Simulation summary

* Sc2Se in #63: r2SCAN mean Bader basin volume (Sc) 19.7 Å³, mean Bader basin volume (Se) 28.1 Å³
* Fe17O18 in P-1: r²SCAN+U mean Bader basin volume (Fe) 9.0 Å³, mean Bader basin volume (O) 11.6 Å³
* VFe5Pt6 in Cmmm: r2SCAN mean Bader basin volume (V) 9.3 Å³, mean Bader basin volume (Fe) 10.2 Å³, mean Bader basin volume (Pt) 17.8 Å³
* AgBaInSn2 in #119: r2SCAN mean Bader basin volume (Ba) 29.5 Å³, mean Bader basin volume (Ag) 25.7 Å³, mean Bader basin volume (In) 26.8 Å³, mean Bader basin volume (Sn) 31.8 Å³
* IrPdSn2 in #26: r2SCAN mean Bader basin volume (Ir) 21.6 Å³, mean Bader basin volume (Pd) 19.4 Å³, mean Bader basin volume (Sn) 18.3 Å³
* VCo3In2 in P4/mmm: r2SCAN mean Bader basin volume (V) 10.1 Å³, mean Bader basin volume (Co) 13.8 Å³, mean Bader basin volume (In) 16.4 Å³
* KAl2(PO4)2(OH)·4H2O in #32: r²SCAN+rVV10 mean Bader basin volume (K) 19.3 Å³, mean Bader basin volume (Al) 3.2 Å³, mean Bader basin volume (H) 1.7 Å³, mean Bader basin volume (P) 2.7 Å³, mean Bader basin volume (O) 15.0 Å³
* In6Mg5 in #2: r2SCAN mean Bader basin volume (Mg) 8.2 Å³, mean Bader basin volume (In) 37.1 Å³
* C9H4MnN2O4 in P21/c: r²SCAN+rVV10 mean Bader basin volume (Mn) 11.8 Å³, mean Bader basin volume (C) 8.5 Å³, mean Bader basin volume (O) 15.6 Å³, mean Bader basin volume (N) 14.6 Å³, mean Bader basin volume (H) 4.5 Å³
* GaBr2 in Pnna: r²SCAN+rVV10 mean Bader basin volume (Ga) 18.3 Å³, mean Bader basin volume (Br) 36.7 Å³
* Tl2U3OsO12 in Cm: r2SCAN mean Bader basin volume (Tl) 36.2 Å³, mean Bader basin volume (U) 14.8 Å³, mean Bader basin volume (Os) 10.6 Å³, mean Bader basin volume (O) 15.9 Å³
* BiPSn in #12: r²SCAN+rVV10 mean Bader basin volume (Sn) 27.0 Å³, mean Bader basin volume (Bi) 32.6 Å³, mean Bader basin volume (P) 21.0 Å³